{"compound": "CuIn6Sb2", "space_group": "No. 190", "method": "r²SCAN", "density of states within about 0.4 eV of the Fermi level [states/eV per atom]": 0.455, "energy relative to the P-62m order with 50% unlike pairs [meV/atom]": 40.46}
{"compound": "Ga2B4N3P3", "space_group": "No. 156", "method": "GGA-PBEsol", "density of states within about 0.4 eV of the Fermi level [states/eV per atom]": 0.125}